* Sc8P3Te3S (space group R-3m), neutral sulfur interstitial (S_i), 30-atom cell, from the pure elements: MS2 (remark: doubtful: it includes the strain energy of another functional's geometry) formation energy -4.46 eV
* Bi2Sb4Te9 (space group P3m1), neutral tellurium monovacancy (V_Te) (site 3 of 9), 45-atom cell, from the pure elements: r2SCAN+D3(BJ) formation energy 1.76 eV
* CsCdVCl6 (space group P312), neutral Xe interstitial, 27-atom cell, from the pure elements: r2SCAN (remark: doubtful: the cells may be in different spin or electronic states, so their differences needn't come from the stated change) formation energy -0.04 eV
* Pb2Ti4O9F2 (space group C2/m), neutral Pb interstitial, 34-atom cell, from the pure elements: PBEsol formation energy 4.72 eV
* HgZnC4N4Se4 (space group P1), neutral carbon monovacancy (V_C), 28-atom cell, from the pure elements: PBEsol (remark: doubtful: it relaxed to a cell whose proportions differ from the given one's by over 8%) formation energy 1.96 eV
* Sr2Pd4CuGe3 (space group P-4m2), neutral germanium-on-palladium antisite defect (Ge_Pd) (site 3 of 3), 30-atom cell, from the pure elements: PET-OMAD-S (machine-learned potential) formation energy 0.34 eV
* HfAlC2 (space group P4/mmm), neutral hafnium monovacancy (V_Hf), 32-atom cell, from the pure elements: MS-PBEl (remark: doubtful: it includes the strain energy of another functional's geometry) formation energy 8.26 eV
* Fe2Pt2PdNi3 (space group P4mm), neutral nickel monovacancy (V_Ni) (next to 4 Fe, 4 Ni and 4 Pt), 32-atom cell, from the pure elements: SOGGA (remark: doubtful: it includes the strain energy of another functional's geometry) formation energy 1.98 eV
* Sr2Mg5Si3 (space group P4mm), neutral silicon-on-magnesium antisite defect (Si_Mg) (8-fold site), 30-atom cell, from the pure elements: TM (remark: doubtful: it includes the strain energy of another functional's geometry) formation energy 0.46 eV
* Ti2Sn (space group I4/mmm), neutral oxygen interstitial (O_i), 27-atom cell, Sn-rich: r2SCAN+D3(BJ) formation energy -4.78 eV
* TiPt2Al (space group P4/mmm), neutral Ti vacancy, 32-atom cell, from the pure elements: SCAN+rVV10 (remark: doubtful: it includes the strain energy of another functional's geometry) formation energy 2.46 eV
* RuAl5 (space group I4/mcm), neutral aluminum interstitial (Al_i), 24-atom cell, Ru-rich: LDA (remark: doubtful: it includes the strain energy of another functional's geometry) formation energy 1.11 eV
* MgVRuCo (space group F-43m), neutral ruthenium monovacancy (v_Ru), 32-atom cell, from the pure elements: r2SCAN formation energy 2.14 eV
* PtPdIn (space group C2/m), neutral platinum monovacancy (V_Pt) (next to 6 In, 4 Pd and 2 Pt), 36-atom cell, from the pure elements: PET-OMAD-S (machine-learned potential) formation energy 1.25 eV
* Ba2Sr3In5Sn (space group P-6m2), neutral Sr vacancy (14-fold site), 33-atom cell, from the pure elements: HSE06 (remark: doubtful: it includes the strain energy of another functional's geometry) formation energy 1.18 eV
* Pd2Se3, neutral Pd vacancy in a sheet, 20-atom cell, Pd-rich: LDA (remark: doubtful: it includes the strain energy of another functional's geometry) formation energy 1.86 eV
* AgAl7 (space group P4/mmm), neutral aluminum monovacancy (V_Al) (site 1 of 4), 32-atom cell, Al-rich: r2SCAN (remark: doubtful) formation energy 0.81 eV
* Ba3Ge4 (space group Cmmm), neutral barium monovacancy (V_Ba) (site 2 of 5), 28-atom cell, Ba-rich: r2SCAN (remark: doubtful: it includes the strain energy of another functional's geometry) formation energy 2.95 eV
* Zn6S4SeTe (space group Cm), neutral Te-on-Zn antisite (site 4 of 6), 36-atom cell, from the pure elements: LDA (remark: doubtful: it includes the strain energy of another functional's geometry) formation energy 3.55 eV
* CaY6Se8 (space group Fm-3m), neutral Y vacancy, 60-atom cell, from the pure elements: MACE-MPA-0 (machine-learned potential) formation energy 1.49 eV
* Pb2HfNbO6 (space group I4mm), neutral O vacancy (site 3 of 3), 30-atom cell, from the pure elements: PBEsol formation energy 4.83 eV
* Mg2CoAl3 (space group P63/mmc), neutral Al vacancy, 36-atom cell, from the pure elements: r2SCAN-L (remark: doubtful: it includes the strain energy of another functional's geometry) formation energy 1.16 eV
* RuPtGa2 (space group P4/mmm), neutral gallium-on-ruthenium antisite defect (Ga_Ru), 32-atom cell, from the pure elements: PBEsol formation energy 2.06 eV
* NiZn6 (space group Cmcm), neutral zinc monovacancy (V_Zn) (next to 2 Ni and 7 Zn), 28-atom cell, Ni-rich: rVV10 (remark: doubtful: it includes the strain energy of another functional's geometry) formation energy 0.76 eV
* FeAlSi (space group I4mm), neutral iron monovacancy (V_Fe), 27-atom cell, from the pure elements: LDA (remark: doubtful: it includes the strain energy of another functional's geometry) formation energy 2.19 eV
* VBr2I (space group Cmcm), neutral V vacancy, 32-atom cell, from the pure elements: r2SCAN+D3(BJ) formation energy 4.08 eV
* Cd2HgS3 (space group P3m1), neutral cadmium monovacancy (V_Cd) (site 2 of 2), 24-atom cell, from the pure elements: LAK (remark: doubtful: it includes the strain energy of another functional's geometry) formation energy 4.48 eV
* Ti2TaW3N6 (space group Pmm2), neutral nitrogen monovacancy (V_N) (next to 2 Ti and 4 W), 24-atom cell, from the pure elements: PET-OMAD-S (machine-learned potential) formation energy 2.83 eV
* Fe4PdNi7 (space group P-1), neutral nickel monovacancy (V_Ni) (site 1 of 4), 24-atom cell, from the pure elements: r2SCAN+rVV10 (remark: doubtful: it includes the strain energy of another functional's geometry) formation energy 1.68 eV
* Hf3NbC2Si2 (space group P3m1), neutral niobium-on-hafnium antisite defect (Nb_Hf) (site 1 of 3), 32-atom cell, from the pure elements: PBEsol formation energy 0.33 eV
* ScHfPtPd (space group F-43m), neutral platinum-on-hafnium antisite defect (Pt_Hf), 32-atom cell, from the pure elements: r2SCAN formation energy -1.12 eV
* Sb2STe2 (space group P-1), neutral S-on-Sb antisite (next to 2 S and 4 Te), 30-atom cell, from the pure elements: PET-OMat-S+D3(BJ) (machine-learned potential) formation energy 0.98 eV